First-principles data

TPSS predicts that a neutral N interstitial in Ti2HfCN2 (P-3m1) (24-atom cell, from the pure elements) (remark: doubtful: it includes the strain energy of another functional's geometry) has a defect formation energy of 3.33 eV. SevenNet-l3i5+D3(BJ) (machine-learned potential) gives a neutral Ge-on-S antisite in GeSSe (C2) (36-atom cell, from the pure elements) a defect formation energy of 0.83 eV. PET-OMat-S (machine-learned potential) predicts that a neutral Ga vacancy in a sheet of GaSe (36-atom cell, Se-rich) has a defect formation energy of 0.57 eV. DFT (PBE) predicts that a neutral C vacancy (next to 2 Hf, 1 Nb and 3 Ti) in Hf2NbTi3C6 (C2/m) (24-atom cell, from the pure elements) has a defect formation energy of 1.06 eV. DFT (PBE) gives neutral interstitial Si in SnSiGe2 (#115) (32-atom cell, from the pure elements) a defect formation energy of 2.92 eV. DFT (PBEsol) predicts that a neutral vacant O site in MnAl2O4 spinel (#227) (28-atom cell, from the pure elements) has a defect formation energy of 6.10 eV. DFT (PBEsol) predicts that a neutral O vacancy (next to 1 Ge and 2 Sn) in Sn2GeSiO8 (C2/m) (36-atom cell, from the pure elements) (remark: doubtful: it includes the strain energy of another functional's geometry) has a defect formation energy of 3.10 eV. MACE-MPA-0+D3(BJ) (machine-learned potential) gives a neutral Ca-on-Sr antisite in SrCaSi (#62) (24-atom cell, from the pure elements) a defect formation energy of 0.02 eV. DFT (PBE) predicts that a neutral Co vacancy (4-fold site) in Hf4Co7Ge6 (Im-3m) (34-atom cell, from the pure elements) (remark: doubtful: it includes the strain energy of another functional's geometry) has a defect formation energy of 1.40 eV. MACE-MPA-0 (machine-learned potential) predicts that a neutral Ti-on-Zr antisite in ZrTiN2 (#166) (32-atom cell, from the pure elements) has a defect formation energy of 0.07 eV. r2SCAN meta-GGA gives a neutral vacant Zn site (site 1 of 2) in MgZn2O3 (#36) (24-atom cell, from the pure elements) (remark: doubtful: it includes the strain energy of another functional's geometry) a defect formation energy of 6.31 eV. DFT-LDA predicts that a neutral Te-on-Bi antisite in a sheet of SrBiTe2F (20-atom cell, from the pure elements) (remark: doubtful: it includes the strain energy of another functional's geometry) has a defect formation energy of 1.10 eV. PET-OMAD-S (machine-learned potential) predicts that a neutral vacant N site in ZrN (#194) (36-atom cell, Zr-rich) has a defect formation energy of -0.57 eV. DFT (PBEsol) predicts that a neutral vacant N site (next to 1 Al, 1 Ga and 2 Sc) in Sc2GaAl3N6 (#8) (36-atom cell, from the pure elements) has a defect formation energy of 3.66 eV. DFT (PBE) predicts that a neutral vacant Ti site in TiSiO4 (#30) (24-atom cell, from the pure elements) has a defect formation energy of 14.08 eV. MACE-MPA-0 (machine-learned potential) gives a neutral Pt-on-Ni antisite (site 2 of 2) in PtNiCuAl3 (I4/mmm) (24-atom cell, from the pure elements) a defect formation energy of -0.50 eV. r2SCAN meta-GGA gives a neutral vacant C site (site 2 of 2) in TaC (#186) (32-atom cell, Ta-rich) (remark: doubtful: it includes the strain energy of another functional's geometry) a defect formation energy of 1.60 eV. DFT (PBEsol) predicts that a neutral Te vacancy (site 3 of 5) in Hg4ZnTe5 (Cm) (30-atom cell, from the pure elements) has a defect formation energy of 1.52 eV. DFT (PBE) gives a neutral vacant O site in C-type Y2O3 (40-atom cell, O-rich) a defect formation energy of 6.50 eV. SevenNet-l3i5 (machine-learned potential) gives a neutral vacant F site in Cs2CdHgF6 (#225) (30-atom cell, from the pure elements) a defect formation energy of 2.94 eV. DFT (PBE) predicts that a neutral Li-on-Nb antisite in Li2TaNbO6 (R3) (40-atom cell, from the pure elements) has a defect formation energy of 12.71 eV. r2SCAN+rVV10 predicts that neutral interstitial Mo in TiMoS2Se2 (#156) (24-atom cell, from the pure elements) has a defect formation energy of -0.90 eV. rev-vdW-DF2 predicts that a neutral vacant Si site (site 2 of 6) in Ge4Si3 (#160) (42-atom cell, Ge-rich) (remark: doubtful: it includes the strain energy of another functional's geometry) has a defect formation energy of 2.02 eV. MACE-MPA-0 (machine-learned potential) predicts that a neutral As-on-Sb antisite in SbAs4 (#12) (30-atom cell, Sb-rich) (remark: doubtful: it relaxed to a cell whose proportions differ from the given one's by over 8%) has a defect formation energy of -0.04 eV.